Compound  Symmetry  Functional  Remark  Enthalpy of mixing ΔH_mix from the I4/mmm end members Ba2Sb and Ba2P [meV/atom]
Ba8Sb3P  Amm2  hybrid DFT (HSE06)  doubtful: the cell and its end members may not have kept one structure  14.28